Calculated properties

- Cl_i defect in amorphous In-Ga-Zn oxide, cation ratio In:Ga:Zn = 1:4:1, charge -1, as a chloride ion, with Cl bonded to Ga at 2.32 Å, In at 2.61 Å: r2SCAN (remark: a learned potential made the glass) highest harmonic vibrational frequency of the defect atoms (host fixed) 273 cm-1, net atomic charge of that Cl from Bader analysis -0.66 e
- outward diffusion of O at the Ni-terminated δ-Ni2Si(100) surface, axes b < a < c, the most weakly bound atom of an adsorbed layer of 5.7 O atoms/nm² (3 per cell), with the others left on the surface, from its most stable site 2.15 to 4.3 Å deep to that up to 2.15 Å deep: rev-vdW-DF2 (remark: not checked against measurements; a whole plane shifted sideways, so it may depend on the slab's size) overall classical barrier height (ZPE excluded) 1.14 eV, ΔE_ZPE (transition state minus initial state) 0 eV, prefactor of the rate constant at 300 °C 2.9e+12 s⁻¹
- indium gallium oxide (amorphous, 1 In per 1 Ga), Ga atom (neighbours O at 1.81, 1.85 and 1.94 Å; nearest metal Ga at 2.97 Å; 1.79 Å from the defect) with the most spin in its sphere at an O vacancy holding two H (charge +1; as H2; the missing O was bonded to 1 In and 2 Ga; nearest metals Ga at 1.8 Å, In at 2.1 Å, Ga at 3.0 Å, Ga at 3.0 Å and Ga at 3.2 Å): HSE06 on r2SCAN geometries (remark: not checked against measurements; a learned potential made the glass; it may ionize in a larger cell; this method's Ga and In couplings were 30 to 70% too small in two measured radicals; the isotropic part lacks core polarization; this form is never the stable one in HSE06) ⁶⁹Ga isotropic hyperfine coupling constant 1874 MHz, smallest-magnitude principal component of the ⁶⁹Ga HFC tensor 1815 MHz, gallium-69 principal hyperfine parameter A of intermediate magnitude 1816 MHz, principal ⁶⁹Ga hyperfine coupling constant of largest magnitude 1990 MHz
- AlN (space group P6_3mc, No. 186), zirconium on an aluminum site at an I1-type (0001) stacking fault, in the q = +1 charge state: HSE06 on r2SCAN geometries (remark: not checked against measurements) dopant segregation energy at the site closest to the fault plane, taken from the side of the polar fault with the lower dopant energy, negative values meaning segregation is favored 0.020 eV, dopant segregation energy at the most favorable site near the fault, taken from the side of the polar fault with the lower dopant energy, negative values meaning segregation is favored 0.011 eV
- AgTaO3 (space group R-3c): r2SCAN+rVV10 with PBEsol's Born charges and ε∞ (remark: this method missed its lab check; the soft mode is very sensitive to the pseudopotentials) low-frequency dielectric constant (at 0 K) 221.0
- amorphous mixed oxide of indium, gallium and zinc in the atomic proportions 2:1:2, O atom (bonded to 2 In and 1 Zn; 3.00 Å from the defect) at an O vacancy holding two H (charge 0; as two H on metals; the missing O was bonded to 2 In and 2 Zn; nearest metals In at 2.2 Å, In at 2.2 Å, Zn at 2.6 Å, Zn at 3.1 Å and In at 3.7 Å): r2SCAN (remark: not checked against measurements; a learned potential made the glass; with the core hole its sign may differ) initial-state O 1s binding energy relative to the average for oxygen in the defect-free film -0.64 eV, O 1s BE shift (initial state only, same atom, defective minus pristine) -0.09 eV
- Al (space group Fm-3m), free-standing 0.75 nm diameter [111] nanowire, 19 atoms per repeat: r2SCAN bond deficit of the ideal cut normalised to the bulk bond count (r_cut = 3.38 Å) 37 %, fraction of atoms with CN < CN_bulk in the ideal bulk-truncated structure 95 %
- an isolated pair of neutral He and Os atoms, lowest electronic state found, relative to the separate atoms: scalar-relativistic MP2 (remark: not checked against measurements) interaction energy at a separation of 0.1 Å 9336.7 eV, interaction energy at a separation of 0.125 Å 6374.7 eV, interaction energy at a separation of 0.15 Å 4547.2 eV, interaction energy at a separation of 0.2 Å 2515.2 eV, interaction energy at a separation of 0.25 Å 1527.9 eV, interaction energy at a separation of 0.3 Å 999.6 eV